According to Boltzmann equation in PET-MAD, on a structure that the potential relaxed and DFT didn't, RhVO4 (Cmcm) (temperature: 300, grain: 50) has a mean phonon thermal conductivity κ$_{ph}$ at 300 K and 50 nm grain size from the Boltzmann transport equation with a machine-learned interatomic potential of 10.27 W/mK. According to r2SCAN+U, Ruddlesden–Popper Sr$_{3}$V$_{2}$O$_{7}$ (I4/mmm, tetragonal) has an atomic volume of 12.6 Å³ per atom. According to r2SCAN+rVV10, for the best-conducting or the mean polarisation, rhombohedral Tl$_{3}$HfS$_{2}$ (R3m, rhombohedral) (remark: above a zero of ε1 at 2.63 eV that is too damped to count) has a lowest plasmon energy (best-conducting or mean polarization) of 11.62 eV. According to HSE06, on the structure from r2SCAN, OI-TiO2 (Pbca) has an ε$_{∞}$ (HSE06) of 6.54. In the lab, TiO2 (rutile, P42/mnm) shows an electronic permittivity of 7.3 (square of refractive index).